First-principles data

Task: estimate the scalar-relativistic Hartree-Fock result for the isolated neutral Be–Kr diatomic system (lowest state found, referenced to the free atoms) (remark: not checked against measurements).
Answer: interaction energy (2.4 Å apart) 1.063 eV, interaction energy (2.6 Å apart) 0.733 eV, interaction energy (2.8 Å apart) 0.494 eV, interaction energy (3 Å apart) 0.325 eV, interaction energy (3.25 Å apart) 0.187 eV and interaction energy (3.5 Å apart) 0.105 eV

Q: What does DFT-HSE06 give for oxygen vacancy near the a-SiO₂/a-InGaZnO₄ interface (1.5 Å deep in the a-SiO₂ layer measured from interface 2, bonded to 2 Si) (remark: one site in one model; one charge is only metastable; includes a wider rearrangement of the stack; the carrier is trapped on other atoms nearby; a lower state of another sort isn't counted; not converged with the cell's size; this method missed its lab check)?
A: The transition level above valence band of amorphous InGaZnO4 (+2/0) is 3.88 eV, the transition level below conduction band of amorphous InGaZnO4 (+2/0) is -1.26 eV, the transition level above valence band of amorphous SiO2 (+2/0) is 4.94 eV, the transition level below conduction band of amorphous SiO2 (+2/0) is 2.53 eV, the transition level above valence band of amorphous InGaZnO4 (+1/0) is 2.90 eV and the transition level below conduction band of amorphous InGaZnO4 (+1/0) is -0.27 eV.

Task: estimate the PBEsol ΔSCF on r2SCAN+rVV10 geometries result for a surface Ru atom (bonded to H, 6 Al and 4 Ru; level with the adsorbate-free surface's top heavy atom; one of 2 alike) beside reacted AsH3 (split into AsH (on Al and Ru) and 2 × H (on Ru)) on clean RuAl(110) (surface concentration Γ = 1.00 nm⁻²) (remark: its lab check passed, but had no case like this; its calibration, in a metal, may not carry over; other products may be lower).
Answer: core-level Ru 3d5/2 binding energy (from the Fermi level, calibrated to one measured line) 278.65 eV

Q: What does optB88-vdW//rev-vdW-DF2 give for the reaction Si2H6* → SiH3SiH2* + H* on Mo(110) precovered with 8.0 O per nm² (1.12 nm² cell) (remark: the same calculation in rev-vdW-DF2 missed its lab check on clean surfaces' barriers; the layer rearranges into a higher form than its reference, and a lower one may exist)?
A: The energy of the transition state relative to the gas-phase reactant is -1.85 eV.

Q: What does r2SCAN with HSE06 band edges give for a substitutional copper impurity at the titanium site in rhombohedral TiBaO₃ (remark: less sure for a partly filled d or f shell; the host's gap is unsure; this method missed its lab check)?
A: The transition level above valence band (-1/-2) is 1.59 eV, the transition level below conduction band (-1/-2) is 2.37 eV, the transition level above valence band (-2/-3) is 2.81 eV and the transition level below conduction band (-2/-3) is 1.15 eV.

Task: estimate the r2SCAN+rVV10 result for a Cl atom (bonded to 2 In of the surface) of reacted SiMe3Cl (split into C3H9Si (on O) and Cl (on In)) on adsorbate-free In₂O₃(111) in the bixbyite structure (surface concentration Γ = 0.56 nm⁻²) (remark: other products may be lower).
Answer: shortest bond length Cl-In (to the surface) 2.67 Å, longest bond length Cl-In (to the surface) 2.70 Å and height above the adsorbate-free surface's top heavy atom 0.9 Å

Q: What does DFT (LDA) give for Mn at the Σ5 (210)[001] symmetric tilt grain boundary in fcc Cu (substituting for Cu, 1.17 solute atoms per nm²)?
A: The magnetic moment of the Mn solute is 3.69 μB.

Q: What does rev-vdW-DF2 on r2SCAN+rVV10 geometries give for the reaction Si-H + HF → Si-F + H2 of one molecule with one Si-H bond in silicon-rich hydrogenated amorphous silicon nitride (SiN:H) with 13% H (modelled as Si52N56H16) (at one 1.49 Å bond picked for a low transition state, with the attacked Si bonded to 1 H, 2 N and 1 Si, and the leaving H to 1 Si) (remark: the same calculation in r2SCAN+rVV10 missed its lab check on reaction energies; the glass is a bond-switching model)?
A: The reaction energy (from the free gas and the empty glass, with the by-product removed to the gas, negative if favourable) is -1.40 eV.

Task: estimate the dielectric-dependent range-separated hybrid r2SCAN result for interstitial Se inside the layer of free-standing Janus 2H-WSSe monolayer (remark: the same atoms are lower as another defect; such values missed their lab check).
Answer: transition level above valence band (+2/+1) 0.24 eV, transition level below conduction band (+2/+1) 2.53 eV, transition level relative to the vacuum level (+2/+1) -5.88 eV, transition level above valence band (+1/0) 0.68 eV, transition level below conduction band (+1/0) 2.09 eV and transition level relative to the vacuum level (+1/0) -5.44 eV

Task: estimate the HSE06 ΔSCF on r2SCAN+rVV10 geometries result for a Hf atom (in C9H17HfN2O3; bonded to 2 N and 5 C, and to O of the surface) of the adsorbed product of the step O-Hf(C5H5)(NMe2)2* + O3 → O-Hf(C5H5)(NMe2)(NMeCH2-OOOH)* (earlier: HfCp(NMe2)3 binds at O-H and loses NMe2 as HNMe2) on α-cristobalite SiO₂ (101) with silanol number αOH = 4.9 nm⁻² (single silanols) (surface concentration Γ = 0.61 nm⁻²) (remark: not checked against measurements; the product may have lower forms; less sure for a transition metal in a compound).
Answer: core-level Hf 4f7/2 binding-energy shift (relative to Hf bonded to 3 N and 5 C in gaseous HfCp(NMe2)3) 1.21 eV

Task: estimate the HSE06 ΔSCF on r2SCAN geometries result for a substitutional aluminum impurity at the hafnium site next to the hydrogen interstitial in monoclinic hafnium zirconium oxide (HfZrO₄) in #7 (polar orthorhombic phase, Hf and Zr in alternate (001) planes, charge 0, atom: O with 1 Hf at 2.04 Å and 2 Zr at 2.05 to 2.16 Å, 1.8 Å from the defect) (remark: such values missed their lab check).
Answer: core-level O 1s binding-energy shift (relative to the same site in the perfect crystal) -0.45 eV and core-level O 1s binding-energy shift (relative to the mean over O's sites in the perfect crystal) -0.21 eV

Task: estimate the rev-vdW-DF2 result for Ga_Se defect in a free-standing GaSe monolayer (remark: such values missed their lab check).
Answer: transition level above valence band (+2/+1) -0.54 eV, transition level below conduction band (+2/+1) 2.41 eV, transition level relative to the vacuum level (+2/+1) -6.56 eV, transition level above valence band (+1/0) 0.28 eV, transition level below conduction band (+1/0) 1.59 eV and transition level relative to the vacuum level (+1/0) -5.74 eV